Simulation summary

BaPd3Tl2 [P6mm]
functional: r²SCAN
electron-phonon resistivity at 300 K: 12.9 uOhm cm

UReB2 [Pnma]
functional: r²SCAN
cell volume per atom: 12.6 Å³ per atom

ScAlSe3 [Pm]
functional: rev-vdW-DF2
cell volume per atom: 25.5 Å³ per atom

CaCu3Co4O12 [Im-3, #204]
functional: r²SCAN+U
cell volume per atom: 8.9 Å³ per atom

LaIrC2 [Amm2, #38]
functional: r²SCAN
calculated energy band gap: 0.00 eV

RbSrAs [P6_3/mmc, #194], element: Sr
functional: PET-OMAD, harmonic (on a structure that the potential relaxed and DFT didn't)
frequency of the softest zone-centre optic mode with a machine-learning interatomic potential (negative when imaginary): 63 cm⁻¹
ω_max(Γ) (MLIP, no LO-TO splitting): 135 cm⁻¹
minimum phonon frequency over cell-doubling q-points with a machine-learned interatomic potential (negative values denote imaginary frequencies): -22 cm⁻¹
frequency of the most unstable phonon mode with a machine-learned interatomic potential (negative, or 0 if all modes are stable): -22 cm⁻¹
highest phonon frequency from a machine-learned interatomic potential: 162 cm⁻¹

CaLa3Si2I4 [Pm]
functional: r²SCAN
cell volume per atom: 33.5 Å³ per atom

alpha-CaAlF5
functional: HSE06
calculated direct gap Eg^dir: 9.63 eV

Mg5Ga3 [P6_3/mcm, #193]
functional: r²SCAN
cell volume per atom: 19.9 Å³ per atom

M'-type LuTaO4
functional: r²SCAN
heat of formation: -3.52 eV/atom

CsTaB2O6 [Cm]
functional: HSE06
calculated direct gap Eg^dir: 5.34 eV
calculated SOC-corrected band gap: 4.88 eV

Chevrel-phase AgMo6S8
functional: r²SCAN+rVV10
heat of formation: -0.75 eV/atom